## orthorhombic Cu2PdZr (No. 63)
r2SCAN meta-GGA results
mean Zr Bader volume: 13.1 Å^3
mean Pd Bader volume: 18.6 Å^3
mean Cu Bader volume: 13.7 Å^3

## tetragonal PdK2RbF5 (No. 127)
HSE06 hybrid DFT results
computed lowest direct bandgap: 4.70 eV
computed energy gap including spin-orbit interaction: 4.62 eV
computed SOC-corrected minimum direct gap: 4.62 eV

## monoclinic AuFeSb4 (No. 10)
r2SCAN meta-GGA results
stiffness coefficient c11: 113 GPa
stiffness coefficient c12: 71.8 GPa
stiffness coefficient c13: 50.5 GPa
stiffness coefficient c22: 102 GPa
stiffness coefficient c23: 31.5 GPa
stiffness coefficient c33: 168 GPa

## tetragonal ZnTa5 (No. 123)
r2SCAN meta-GGA results
bare Drude plasma energy: 5.28 eV
minimum principal-axis bare plasma energy ħω_p,min: 3.37 eV
lowest plasmon frequency: 20.84 eV
LSPR quality factor −ε′/ε″ (λ = 633 nm): 0.28
solar-weighted absorptance of an optically thick sample: 37 %
T_vis of a 10 nm film: 23 %

## tetragonal SrBaF4 (No. 123)
r2SCAN shifted to the HSE06 gap results
long-wavelength limit of the optical refractive index n∞: 1.48
high-frequency dielectric constant ε∞: 2.20
index of refraction at 589 nm: 1.49
long-wavelength Δn: 0.002
optical anisotropy Δn (589 nm): 0.002
Abbe's number: 97

## monoclinic In3Ta2Zr4N3 (No. 15)
r2SCAN meta-GGA results
computed energy gap including spin-orbit interaction: 0.00 eV

## triclinic NiBiLaBaO6 (No. 1)
r2SCAN+U results
stiffness coefficient c24: 2.1 GPa
stiffness coefficient c25: -1.3 GPa
stiffness coefficient c26: -0.3 GPa
stiffness coefficient c34: 10.0 GPa
stiffness coefficient c35: -1.4 GPa
stiffness coefficient c36: -3.7 GPa

## tetragonal CuLi6Cl8 (No. 139)
r2SCAN meta-GGA results
shortest Cu–Cl bond length: 2.29 angstrom
shortest Li–Cl bond length: 2.50 angstrom

## monoclinic ZnIrCa4 (No. 15)
r2SCAN meta-GGA results
imaginary part of the dielectric constant due to interband transitions at 3 eV: 4.8
imaginary part of the dielectric constant due to interband transitions at 5 eV: 3.8

## hexagonal Fe3Th7 (No. 186)
r2SCAN meta-GGA results
shortest Th–Fe bond length: 2.71 angstrom

## tetragonal In2Cu2Pd2TiZr (No. 115)
r2SCAN meta-GGA results
stiffness coefficient c11: 225 GPa
stiffness coefficient c12: 74.2 GPa
stiffness coefficient c13: 132 GPa
stiffness coefficient c33: 166 GPa
stiffness coefficient c44: 70.9 GPa
stiffness coefficient c66: 16.8 GPa

## Au8Sn2Ge (C2/m)
r2SCAN meta-GGA results
450 nm reflectance: 64 %
550 nm reflectance: 73 %
633 nm reflectance: 76 %
650 nm reflectance: 76 %

## cubic YbLiFr2Br6 (No. 225)
r2SCAN+rVV10 results
remark: One compound that might be among its lowest competing phases, Fr3YbBr6 (structure by analogy, space group C2/c, with 40 atoms in its primitive cell), went uncalculated, so the energy above the hull may be too low
convex hull distance ΔE_hull: 0.0 meV atom⁻¹

## Y2HfRh5Ga2 (P4/mbm)
r2SCAN meta-GGA results
DOS(EF) (with SOC): 0.34 per eV per atom

## rhombohedral SnZr2N (No. 166)
r2SCAN meta-GGA results
volume-normalised absorption cross-section of a small spherical particle in water over 400–700 nm: 17 μm²/μm³
volume-normalised absorption cross-section of a small spherical particle in water over 700–1350 nm: 5.2 μm²/μm³

## monoclinic Sr(IO3)2·H2O (No. 15)
r2SCAN meta-GGA results
computed lowest direct bandgap: 4.28 eV
computed energy gap including spin-orbit interaction: 4.09 eV